B$_{\mathrm{Al}}$–Ge$_{\mathrm{Al}}$ in wurtzite AlN (spin-1/2 center with charge 0 and roughly C1 symmetry) was studied in HSE06 (remark: this charge is never the stable one), where its net unpaired spin on all aluminum atoms combined equals 0.14 electrons, its net unpaired spin on all boron atoms combined equals 0.02 electrons, its net unpaired spin on all germanium atoms combined equals 0.29 electrons and its net unpaired spin on all nitrogen atoms combined equals 0.55 electrons.
Within PBEsol on HSE06 geometries, Zr$_{\mathrm{Al}}$–H$_{\mathrm{i}}$ in corundum (Al$_{2}$O$_{3}$) (spin-1/2 center with charge -1 and roughly C1 symmetry) is found to have a net unpaired spin on all aluminum atoms combined of 0.06 electrons, a net unpaired spin on all hydrogen atoms combined of 0.06 electrons, a net unpaired spin on all oxygen atoms combined of 0.28 electrons and a net unpaired spin on all zirconium atoms combined of 0.61 electrons.